crystal; symmetry; system; theory; result
lanthanum zinc nickel germanide (LaZnNiGe2); I-4m2; -; PET-OMat-S (machine-learned potential); bulk modulus K 92 GPa
Ag9Cu intermetallic; P4/mmm; (101)-oriented surface, 11.3 Å thick film; PBEsol+D3(BJ); near-Fermi-level density of states (DOS, window half-width ≈ 0.2 eV) 0.296 states/eV per atom